Computed values

ScNi2InN (P4/mmm) by GGA-PBEsol => formation energy -0.45 eV/atom